First-principles data

At the RPA@r2SCAN level, SrCa3O4 (Pm-3m) shows an energy of mixing from SrO and CaO in the Fm-3m structure of 37.16 meV/atom.